Computed values

* amorphous SiO2 with 4.1 OH per nm², reaction O-[C6H15Si]* + MoCl5 → O-MoCl4* + [C6H15Si]Cl at a full inhibitor layer of butyl(dimethylamino)dimethylsilane (bound by SiMe2(nBu)(NMe2) + H* → SiC6H15* + C2H7N; 2.1 per nm²), 1.45 nm² cell: optB88-vdW//r2SCAN+rVV10 (remark: not checked against measurements; an unconfirmed saddle; one patch of a glass that a learned potential made; the slab has a lower form) apparent barrier (transition state vs. separated reactants) 1.47 eV, ΔE‡ (from the adsorbed state) 2.35 eV